tetragonal Zr₅RuFe₄(101) (P4/mmm), 9.3 Å film; DFT (PBEsol); workfunction: 3.9 eV
tetragonal Ti₅Mo₃(110) (P4/mmm), 6.7 Å film; HSE06 hybrid DFT; workfunction: 4.7 eV
tetragonal Ir₂AuZn₃(110) (P4/mmm), 8.7 Å film; DFT (PBEsol); workfunction: 5.1 eV
tetragonal Ca₂LaCu(110) (P4mm), 7.6 Å film; HSE06 hybrid DFT; workfunction: 2.9 eV
tetragonal ordered Mg₁.₅Zn₀.₅Au(110) (P4/mmm), 11.7 Å film; HSE06 hybrid DFT; workfunction: 4.0 eV
Sc₄TiSb₅, slab model of the (001) surface, about 14 Å thick ({100} on the underlying cubic axes); DFT (PBEsol); workfunction: 4.2 eV
YCo2In (Pmma), (001) surface, 7.1 Å film; HSE06 hybrid DFT (remark: doubtful); workfunction: 4.1 eV
HfPo (Fm-3m), (001) surface, 5.9 Å film; PBEsol+SOC; workfunction: 3.5 eV
tetragonal TaRu₃Si₂(101) (P4/mmm), 11.1 Å film; DFT (PBEsol); workfunction: 4.4 eV
Pt2S3Se, Rh substituting for Pt (site 3 of 3) in a sheet, 1 in 12; HSE06 hybrid DFT; workfunction: 6.6 eV
Sr2LaRh (R3m), (11-20) surface, 4.1 Å film; DFT (PBEsol) (remark: doubtful: the cells may differ in a second way, such as a distortion that only some of them made, so their differences needn't come from the stated change); workfunction: 2.5 eV
Pt2AgZn2 (P4/mbm), (100) surface, 3.7 Å film; SCAN+rVV10; workfunction: 5.0 eV
U2Co2In (P4/mbm), (100) surface, 3.7 Å film; DFT (PBEsol); workfunction: 3.4 eV
tetragonal BaYPt₂(110) (P4/mmm), 5.0 Å film; DFT-LDA; workfunction: 2.8 eV
orthorhombic Mg₂Ir₂Al(100) (Immm), 3.9 Å film; DFT (PBEsol); workfunction: 4.5 eV
tetragonal PtHg(110) (P4/mmm), 12.6 Å film; DFT (PBEsol); workfunction: 4.8 eV
orthorhombic NbCoP(100) (Pnma), 9.1 Å film; DFT (PBEsol); workfunction: 4.8 eV
orthorhombic La₃Ir(100) (Pnma), 11.0 Å film; DFT (PBEsol); workfunction: 3.0 eV
W2IrRh (I4/mmm), (100) surface, 7.7 Å film; r2SCAN meta-GGA; workfunction: 4.8 eV
BaMg2Au (Cmcm), (001) surface, 8.4 Å film; HSE06 hybrid DFT; workfunction: 3.1 eV
monoclinic MnAu₂Ag₆(100) (C2/m), 11.7 Å film; r2SCAN meta-GGA; workfunction: 4.1 eV
hexagonal BaMg₂(101̄0) (P6₃/mmc), 5.7 Å film; DFT-LDA; workfunction: 1.2 eV
ScAuZnAl (F-43m), (110) surface, 6.8 Å film; r2SCAN+D3(BJ)-ATM+SOC; workfunction: 4.1 eV
trigonal HfZr₂Co₃(101̄0) (P3̄m1), 11.5 Å film; HISS (remark: doubtful); workfunction: 3.6 eV
tetragonal Y₄Sc₃(101) (I4/mmm), 13.6 Å film; DFT-LDA; workfunction: 3.3 eV
rhombohedral Co₃AgCu₃(112̄0) (R3m), 6.4 Å film; MS-PBEl; workfunction: 4.2 eV
tetragonal Ta₂NbMo₅(100) (I4/mmm), 9.0 Å film; HSE06 hybrid DFT; workfunction: 4.6 eV
VNiGe (P21/m), (001) surface, 13.4 Å film; N12; workfunction: 4.2 eV
PdNi₄, slab model of the (110) surface, about 8 Å thick ({210} on the underlying cubic axes), with Pt for the outermost Ni; HSEsol; workfunction: 4.9 eV
Ga (Cmcm), (010) surface, 4.0 Å film; TM; workfunction: 4.5 eV [experiment: Ga (orthorhombic, Cmce): work function 4.2 eV]
tetragonal Nb₂Rh₃Zn(110) (P4/mmm), 8.1 Å film; v2-sregTM; workfunction: 4.6 eV
cubic ScHfIrCu(110) (F4̄3m), 9.1 Å film; vdW-DF3-opt2; workfunction: 4.0 eV